Calculated properties

La-Rh-Pd-In compound LaRh5Pd2In9 in Amm2
functional: a learned potential, quasi-harmonic to first order, on a structure that the potential relaxed and DFT didn't
mean linear thermal expansion at 300 K by a learned potential: 12.1 10⁻⁶/K
mean linear thermal expansion from 300 to 1000 K by a learned potential: 12.4 10⁻⁶/K
mean Grüneisen parameter at 300 K by a learned potential: 1.87
thermal pressure coefficient at 300 K by a learned potential: 3.99 MPa/K
thermal expansion along a at 300 K by a learned potential: 12.5 10⁻⁶/K
thermal expansion along b at 300 K by a learned potential: 12.6 10⁻⁶/K

Mo-Ni-Al compound MoNi3Al4 in Im-3m
functional: a learned potential, quasi-harmonic to first order, on a structure that the potential relaxed and DFT didn't
mean linear thermal expansion at 300 K by a learned potential: 10.5 10⁻⁶/K
mean linear thermal expansion from 300 to 1000 K by a learned potential: 11.4 10⁻⁶/K
mean Grüneisen parameter at 300 K by a learned potential: 1.75
thermal pressure coefficient at 300 K by a learned potential: 5.01 MPa/K
thermal expansion along a at 300 K by a learned potential: 10.5 10⁻⁶/K
thermal expansion along b at 300 K by a learned potential: 10.5 10⁻⁶/K

LiNi2CrO4 (lithium nickel chromium oxide) in Cmmm
functional: a learned potential, quasi-harmonic to first order, on a structure that the potential relaxed and DFT didn't
mean linear thermal expansion at 300 K by a learned potential: 10.4 10⁻⁶/K
mean linear thermal expansion from 300 to 1000 K by a learned potential: 12.3 10⁻⁶/K
mean Grüneisen parameter at 300 K by a learned potential: 1.52
thermal pressure coefficient at 300 K by a learned potential: 5.44 MPa/K
thermal expansion along a at 300 K by a learned potential: 9.9 10⁻⁶/K
thermal expansion along b at 300 K by a learned potential: 12.0 10⁻⁶/K

MgRuSi (magnesium ruthenium silicide) in P4/nmm
functional: a learned potential, quasi-harmonic to first order, on a structure that the potential relaxed and DFT didn't
mean linear thermal expansion at 300 K by a learned potential: 8.3 10⁻⁶/K
mean linear thermal expansion from 300 to 1000 K by a learned potential: 9.0 10⁻⁶/K
mean Grüneisen parameter at 300 K by a learned potential: 1.24
thermal pressure coefficient at 300 K by a learned potential: 2.76 MPa/K
thermal expansion along a at 300 K by a learned potential: 7.4 10⁻⁶/K
thermal expansion along b at 300 K by a learned potential: 7.4 10⁻⁶/K

LuPdAs in Pnma
functional: a learned potential, quasi-harmonic to first order, on a structure that the potential relaxed and DFT didn't
mean linear thermal expansion at 300 K by a learned potential: 13.0 10⁻⁶/K
mean linear thermal expansion from 300 to 1000 K by a learned potential: 13.3 10⁻⁶/K
mean Grüneisen parameter at 300 K by a learned potential: 2.20
thermal pressure coefficient at 300 K by a learned potential: 4.86 MPa/K
thermal expansion along a at 300 K by a learned potential: 16.2 10⁻⁶/K
thermal expansion along b at 300 K by a learned potential: 11.4 10⁻⁶/K

CaPb3Te4 in Pm-3m
functional: PET-OMAD, quasi-harmonic to first order (on a structure that the potential relaxed and DFT didn't)
mean linear thermal expansion at 300 K by a learned potential: 18.2 10⁻⁶/K
mean Grüneisen parameter at 300 K by a learned potential: 1.74
thermal expansion along a at 300 K by a learned potential: 18.2 10⁻⁶/K
thermal expansion along b at 300 K by a learned potential: 18.2 10⁻⁶/K
thermal expansion along c at 300 K by a learned potential: 18.2 10⁻⁶/K

Lu-Ni-Cd compound LuNiCd7 in Cmcm
functional: a learned potential, quasi-harmonic to first order, on a structure that the potential relaxed and DFT didn't
mean linear thermal expansion at 300 K by a learned potential: 21.7 10⁻⁶/K
mean Grüneisen parameter at 300 K by a learned potential: 2.27
thermal pressure coefficient at 300 K by a learned potential: 4.61 MPa/K
thermal expansion along a at 300 K by a learned potential: 14.0 10⁻⁶/K
thermal expansion along b at 300 K by a learned potential: 27.2 10⁻⁶/K
thermal expansion along c at 300 K by a learned potential: 24.1 10⁻⁶/K

HfTi2N (hafnium titanium nitride) in Cmmm
functional: PET-OMat, quasi-harmonic to first order (on a structure that the potential relaxed and DFT didn't)
mean linear thermal expansion at 300 K by a learned potential: 7.3 10⁻⁶/K
mean linear thermal expansion from 300 to 1000 K by a learned potential: 8.1 10⁻⁶/K
mean Grüneisen parameter at 300 K by a learned potential: 1.30
thermal expansion along a at 300 K by a learned potential: 6.8 10⁻⁶/K
thermal expansion along b at 300 K by a learned potential: 11.2 10⁻⁶/K
thermal expansion along c at 300 K by a learned potential: 3.8 10⁻⁶/K